First-principles data

Ba8Al16O31 (P312), element: O
functional: HSE06, with a core hole and no reference
average O 1s core-electron binding energy (CEBE) computed with a core hole in HSE06: 529.30 eV